Calculated properties

We ran HSE06 on Zr-site La (LaZr) in zircon (ZrSiO4) (μ_tot(q = 0) = 1 μB, μ_tot(q = -1) = 0 μB) (remark: the carrier changes its orbital on the way; depends on the cell's size; from an extrapolated curve; such barriers missed their lab check, and real ones can be far lower) and found that its Eb,p (classical, CC diagram, q = -1 before capture) is 0.11 eV.
We ran transition-state theory on r²SCAN+rVV10 on the reaction PH3(g) → PH2* + H* (dissociative adsorption; PH2 goes to the B atom and H to the Ge atom) at the two atoms of one dimer (bare Ge and bare B) on clean Ge(001)-2×1 (2.56 nm² cell) (remark: this method missed its lab check on barriers) and found that its base-10 logarithm of the rate constant (s⁻¹) at 300 °C, with the adsorbed state as the initial state is 5.8, its base-10 logarithm of the rate constant (s⁻¹) at 400 °C, with the adsorbed state as the initial state is 6.9 and its base-10 logarithm of the rate constant (s⁻¹) at 500 °C, with the adsorbed state as the initial state is 7.7.
We ran ωB97M-V//ωB97X-D3(BJ) on the gas-phase protolysis TaCl2F3 + HCl → TaCl3F2 + HF (remark: this method missed its lab check on transition metals' reaction enthalpies) and found that its enthalpy of reaction at 298 K is 32.5 kJ mol⁻¹, its Gibbs free energy of the products relative to the reactants at 100 °C and 1 bar is 37.2 kJ mol⁻¹, its Gibbs free energy of the products relative to the reactants at 200 °C and 1 bar is 38.6 kJ mol⁻¹, its Gibbs free energy of the products relative to the reactants at 300 °C and 1 bar is 39.9 kJ mol⁻¹ and its Gibbs free energy of the products relative to the reactants at 400 °C and 1 bar is 41.2 kJ mol⁻¹.
We ran PBE0-D3(BJ)/SMD//B3LYP-D4 on the reaction in water of the OH⁻ anion with the silicon nitride model compound Si(OH)3-NHSi(NH2)3 to break the Si–N bond (microsolvated by 3 extra waters, 1 mol/L etchant, associative route) (remark: this method missed its lab check; ωB97M-V's Si-N barriers are far below those from measured etch rates) and found that its Gibbs free energy barrier at 25 °C (largest rise from the reactants or any preceding minimum) is 53.6 kJ mol⁻¹ and its log10 of the per-bond transition state theory rate in s⁻¹ at 25 °C in 1 M etchant is 3.4.
We ran r²SCAN on a C–H defect pair (C_O–H_i) in bixbyite In2O3 (μ_tot(q = 0) = 1 μB, μ_tot(q = -1) = 0 μB) (remark: one charge is never the lowest (negative U); such energies were too low in their lab check) and found that its vertical excitation energy from the defect level to the CBM, initial charge state -1 is 0.76 eV.
We ran harmonic transition-state theory on r²SCAN+rVV10//rev-vdW-DF2 on Al(CH3)3I_ads + Cu_ads → Al(CH3)2I_ads + Cu(CH3)_ads on the η2-CuAl(001) surface (axes b < c < a) terminated by both Al and Cu (remark: the same calculation in rev-vdW-DF2 missed its lab check on barriers; the barrier may be too low, as DFT didn't follow the whole path) and found that its log10 of the forward reaction rate per site in s⁻¹ at unit coverages and 200 °C is 10.5, its log10 of the forward reaction rate per site in s⁻¹ at unit coverages and 300 °C is 11.0, its log10 of the forward reaction rate per site in s⁻¹ at unit coverages and 400 °C is 11.3 and its log10 of the reverse rate constant in s⁻¹ at 300 °C, per site at unit coverages is 2.0.
When a C atom (in C4H8O; bonded to 2 H and 2 C; one of 2 alike) of reacted butanal (turned into C4H10NO (with NH2 from the slab, on Si)) on β-Si3N4(0001) (6.0 NH2/nm², 6.0 NH/nm²) (at a coverage of 0.67/nm²) is calculated with PBEsol ΔSCF on r²SCAN+rVV10 geometries (remark: not checked against measurements; other products may be lower), the core-level C 1s binding-energy shift (relative to C bonded to 2 H and 2 C in gaseous butanal, a mean over 2 such atoms) is -1.75 eV.
We ran rev-vdW-DF2 on Cu_N in the outermost plane of the TiN(100) surface (Cu moves off-site on relaxation) (remark: this method missed its lab check on pure metals) and found that its replacement energy of N by Cu, with solid Cu as the Cu source and gaseous NH3 minus 3/2 H2 as the N reservoir is 2.71 eV.
When Zr-site Tc (TcZr) in baddeleyite (ZrO2) (charge +2, spin 1/2, about C1 symmetry, nucleus: Zr with 7 O at 2.04 to 2.27 Å, 3.44 Å from the atom with the most spin) is calculated with r²SCAN on HSE06 geometries (remark: hardly checked against measurements for such a metal; the isotropic part is numerically unsure by about 3 MHz; the isotropic part lacks core polarization; in a test radical the isotropic part was over 25% off the all-electron value), the ⁹¹Zr isotropic hyperfine coupling constant is -13.5 MHz.
We ran PBEsol on r²SCAN geometries on interstitial F (2.4 Å into the orthorhombic Hf0.5Zr0.5O2 from the electrode's outer plane that the polarization points towards; nearest its centre are F at 0.0 Å, Hf at 2.1 Å and Hf at 2.1 Å) in a stack of orthorhombic Hf0.5Zr0.5O2 between TiN(111) electrodes with 5.6 more O per nm² (remark: atoms' shifts narrowly missed their lab check; one small model of the interface; the oxide has a head-to-head domain wall) and found that its initial-state shift in the 2p binding energy of one titanium atom caused by the defect centered 3.2 Å away is 0.08 eV, its initial-state shift in the 4f binding energy of one hafnium atom caused by the defect centered 3.3 Å away is -0.19 eV and its initial-state shift in the 2p binding energy of one titanium atom caused by the defect centered 3.4 Å away is 0.09 eV.
When N diffusing outward at the Mo(100) surface (N coverage 1.3 nm⁻², lowest-energy subsurface site (depth ≤ 2.15 Å) → lowest-energy adsorption site) is calculated with BEEF-vdW + harmonic transition-state theory on rescaled rev-vdW-DF2 geometries and vibrations (remark: the same calculation in rev-vdW-DF2 missed its lab check; run without spin, though it may be magnetic), the log₁₀[k(200 °C)/s⁻¹] is -5.8, the log₁₀[k(300 °C)/s⁻¹] is -2.5 and the log₁₀[k(400 °C)/s⁻¹] is -0.2.
We ran RPBE on the Σ5 (310)[001] symmetric tilt coincidence-site-lattice boundary in CsCl-type IrAl with Ag occupying the Ir site (one impurity atom per 0.85 nm²) (remark: not checked against measurements) and found that its Rice-Wang change in work of separation per solute atom, solute left in its as-cleaved position (negative if embrittling) is -0.91 eV.
We ran ωB97X-D3(BJ) on the reactant complex of the gas-phase ligand exchange ReCl5 + BH3 → ReHCl4 + BH2Cl (triplet) and found that its d(B–Cl) for the bond formed by the reaction is 2.22 angstrom and its MBO(B–Cl) for the bond formed during the reaction is 0.42.
We ran rev-vdW-DF2 on Sc(acac)3 adsorbed on Al/Sc-terminated Al3Sc(111) precovered with 2.5 CH3CH(CH2)CH3 per nm² (2.03 nm² cell, acac: acetylacetonate) and found that its net Bader charge of the adsorbate is -3.24 e, its ΔWF on adsorption is -0.72 eV and its top harmonic vibrational frequency of the adsorbed species is 3116 1/cm.
When cobalt as a solute on the (111) face of Rh (space group Fm-3m, #225) (vicinal (332) face without reconstruction, 12.3 Å terraces separated by close-packed B ledges (triangular microfacets), one Co solute per 8.0 Å of ledge, replacing an outermost-layer Rh atom at the foot of the ledge) is calculated with PBEsol (remark: converged only to about 0.04 eV), the ΔΦ relative to the clean surface is 0.09 eV.
We ran r²SCAN with half a core hole on an O atom (neighbours Ga at 1.85 Å (which has 4 O), Ga at 1.88 Å (4 O), Zn at 1.96 Å (5 O), In at 2.52 Å (6 O)) in amorphous indium gallium zinc oxide with an atomic ratio of In:Ga:Zn = 3:2:1 (melt-quench model no. 3, without defects, 1 eV smearing, energy calibration from the experimental ZnO peak position) (remark: not checked against measurements; a learned potential made the glass) and found that its O K-edge absorption cross section at the 1st of 2 peaks is 1.08 Mb and its absolute height of the 2nd of 2 peaks in the oxygen K-edge absorption spectrum is 1.21 Mb.
We ran DD-PBE0 on HSE06 geometries on Al-site Be (BeAl) in α-Al2O3 (space group R-3c, #167) (charge +1, spin 1, about C1 symmetry, nucleus: O with 3 Al at 1.89 to 1.98 Å, with the most spin, mean of 2 alike) and found that its isotropic ¹⁷O hyperfine constant A_iso is -29.4 MHz, its ¹⁷O anisotropic HFCC A_aniso (A∥ = A_iso + 2A_aniso) is -62.8 MHz, its ¹⁷O quadrupole coupling constant is -13.4 MHz and its N↑ − N↓ in the atom's Voronoi cell is 0.818 electrons.
We ran RPBE on r²SCAN+rVV10 geometries on a ferroelectric Pca2_1 ZrO2(001) film sandwiched between Mo(110) electrodes under short-circuit conditions (8 cation planes thick, bcc Mo strained to fit the film, abrupt single-domain model, polarization counted from cubic fluorite, with 1/2 F added for each outermost cation at its top interface, polarized toward the top interface) (remark: not checked against measurements) and found that its top-contact Schottky barrier for electrons minus that of the stoichiometric contact is 0.15 eV.
When single Sc atom on free-standing ML h-BN with an N-rich 5-7 tilt grain boundary (N-N bonds, misorientation 21.8°) is calculated with rev-vdW-DF2 on r²SCAN+rVV10 geometries (remark: the same calculation in r2SCAN+rVV10 missed its lab check), the depth of the deepest binding site below the free-atom energy (positive if bound) is 3.63 eV and the energy relative to an adatom on the pristine sheet at its deepest site is -3.10 eV.
We ran r²SCAN+rVV10 on a single W adatom on Al(111) under 1.5% of biaxial tension (remark: not checked against measurements) and found that its adatom migration barrier for hopping in the most favourable direction is 0.368 eV and its Ea (exchange mechanism, adatom with surface atom) is 0.127 eV.
We ran PBEsol on strontium-doped Hf0.5Zr0.5O2, antipolar orthorhombic phase (Pbca), 3.12% of cation sites doped, 1.56% of oxygen sites vacant as compensation (lattice-matched to the polar phase's (111) plane under +3% biaxial strain, own minimum-energy orientation, cation disorder from a single Zr16Hf15SrO63 SQS) (remark: not checked against measurements) and found that its relative energy with respect to the ferroelectric Pca2_1 film is 1.0 meV per formula unit.
When fluorinated TiO2(anatase)(101), 5.2 terminal / 5.2 bridging F per nm², with 5.2 O per nm² replaced by 2 F each (cell area 1.16 nm²) is calculated with HSE06//r²SCAN+rVV10 (remark: a rebuilt layer, which a real surface needn't reach), the vacuum level offset between the modified and unmodified surfaces (modified minus unmodified), referenced to the bulk-like region of the slab is 0.02 eV.
When a bilayer of GaSe-type GaInS2 (S-Ga-In-S from the bottom) on ZrS2 sliding from AbC AbbA to AbC BccB stacking (registry given bottom first, anions in caps, strained to a shared lattice constant a) is calculated with LDA (remark: not checked against measurements; the LDA lacks long-range dispersion), the interlayer binding energy (in AbC AbbA stacking) is 11.28 meV/Å².
We ran rev-vdW-DF2 on an adlayer of dmap on Al-terminated NiAl(100) (1.49 nm² cell, dmap: 1-dimethylamino-2-propoxide) (remark: not checked against measurements; a forced packing, past saturation) and found that its average formation energy per adsorbate at a coverage of 5.4 nm⁻², relative to gas-phase CH4, H2O, NH3 and H2 is 3.42 eV and its average formation energy per adsorbate at a coverage of 6.0 nm⁻², relative to gas-phase CH4, H2O, NH3 and H2 is 3.88 eV.
We ran CCSD(T)//ωB97X-D3(BJ) on the gas-phase dissociative ionization e⁻ + ScCl3(SMe2) → ScCl3⁺ + Me2S + 2 e⁻ (remark: not checked against measurements) and found that its thermodynamic threshold energy at 0 K is 12.48 eV.
We ran r²SCAN ΔSCF on Be on Ga's site next to P on N's site in wurtzite GaN (space group P63mc) (charge +1, atom: P with 1 N at 1.89 Å, 1 Be at 2.14 Å and 3 Ga at 2.24 to 2.49 Å, part of the defect) (remark: such values missed their lab check, which had only other elements) and found that its P 2p BE shift referenced to the phosphorus-on-gallium defect with charge +2 is -4.46 eV, its P 2p initial-state CLS vs. P_Ga (q = +2) is -3.87 eV and its core-hole screening contribution to the P 2p binding-energy shift with respect to substitutional P_Ga with charge +2 is -0.59 eV.
We ran r²SCAN on an O atom (bonded to 2 Ga and 1 Zn; 3.22 Å from the defect) at an O vacancy (charge +2; the missing O was bonded to 1 Ga and 2 Zn; nearest metals Zn at 2.1 Å, Zn at 2.3 Å, Ga at 2.9 Å, Zn at 3.1 Å and Zn at 3.2 Å) in amorphous indium gallium zinc oxide with an atomic ratio of In:Ga:Zn = 1:1:4 (remark: such values missed their lab check; a learned potential made the glass) and found that its C_Q(¹⁷O) is 4.03 MHz and its electric field gradient asymmetry parameter is 0.66.
When H2* → 2 H* on CO-precovered Ir(111) (7.8 CO/nm²) (A = 1.03 nm²) is calculated with harmonic transition-state theory on rev-vdW-DF2 (remark: this method missed its lab check on clean surfaces' barriers; DFT didn't follow the whole path), the lg(k_fwd/s⁻¹) at 200 °C is 9.3, the lg(k_fwd/s⁻¹) at 300 °C is 9.6, the lg(k_fwd/s⁻¹) at 400 °C is 9.8, the log10 of the reverse rate constant in s⁻¹ at 300 °C, per site at unit coverages is 6.6 and the log10 of the probability of reaction per impinging gas molecule at 300 °C, provided the layer does not block it is -2.5.
We ran PBEsol on HSE06 geometries on a W–vacancy defect pair (WIn–VIn) in Ga1 In1 O4 Zn1 (space group P2/m, #10) (ordered rows of Ga and Zn, defect charge -1, electron spin 1/2, sites: In (6 O neighbours, avg. 2.19 Å) and In (6 O neighbours, avg. 2.19 Å), symmetry ≈ C1) (remark: sensitive to the k-mesh) and found that its N↑ − N↓ summed over all Ga atoms is 0.01 electrons, its N↑ − N↓ summed over all In atoms is 0.07 electrons, its N↑ − N↓ summed over all O atoms is 0.26 electrons, its N↑ − N↓ summed over all W atoms is 0.64 electrons and its N↑ − N↓ summed over all Zn atoms is 0.01 electrons.
When a Ga atom (bonded to 4 O; 2.64 Å from the defect) at an O vacancy (charge +2; the missing O was bonded to 3 Ga and 1 Zn; nearest metals Zn at 2.3 Å, Ga at 2.4 Å, Ga at 2.5 Å, Ga at 2.6 Å and Ga at 3.2 Å) in amorphous Ga-Zn-O with Ga:Zn = 5:1 is calculated with LAK on r²SCAN geometries (remark: such values missed their lab check; a learned potential made the glass; includes a lasting rearrangement of the glass), the NQCC C_Q for Ga-71 is 26.2 MHz.
We ran r²SCAN+rVV10 on beryllium-doped Hf0.5Zr0.5O2 in the polar Pca2_1 phase, Be on 3.12% of cation sites with compensating V_O on 1.56% of O sites (biaxially strained (+2%) (111) film, single Zr16Hf15BeO63 SQS, coherent polarization reversal through the tetragonal structure) and found that its volume per cation at the transition state is 34.02 Å³ and its computed band-gap energy (at the transition state) is 4.44 eV.
We ran RPBE on Zr at the Ir/β-Si3N4 coincidence phase boundary, (111) plane of Ir against (0001) plane of β-Si3N4 (one solute atom per 1.60 nm², with Si3N4 strained 3.2% and 3.2% to fit a 25:3 surface-cell match at 30° rotation) (remark: not checked against measurements; an idealized interface, with no sites tried inside the Si3N4) and found that its segregation energy at the most stable site, relative to a substitutional site in bulk Ir (negative = favorable segregation) is -1.50 eV.